Computed values

With PBEsol, we obtain for V₈AlGe₂(001) (C2/m) (11.2 Å thick film) a workfunction of 3.8 eV.

With HSE06, we obtain for a Co-for-Si substitution (Co_Si) in NiSi₂ (nickel disilicide) (Fm3̄m) (on 1 of 32 sublattice sites) (remark: doubtful) a ΔE_sub of -0.4 eV.

With r²SCAN, we obtain for Pb₂Cl₅F (I4mm) a cell volume per atom of 35 Å^3/atom.

With r²SCAN, we obtain for PbSn₂SSe₂(110) (I4/mmm) (8.9 Å thick film) a theoretical bandgap energy of 0.5 eV.